First-principles data

crystal  case  theory  remark  Bader charge of the reacting O atom at the transition state [e]  Bader charge of the reacting Al atom at the transition state [e]  Bader charge of the reacting C atom at the transition state [e]  Bader charge of the reacting N atom at the transition state [e]
α-cristobalite SiO2(101) with a single-silanol surface concentration of 4.9 × 10¹⁴ cm⁻²  reaction O-AlMe2* + Me2NNH2 → O-AlMe(NHNMe2)* + CH4 (co-reactant's ligand exchange; following O-H* + AlMe3 → O-AlMe2* + CH4; the grafted Al is bonded to one O and one OH of the surface), simulation cell of area 1.63 nm²  r2SCAN+rVV10  charges from the smooth valence density  -1.49  2.38  -0.67  -1.12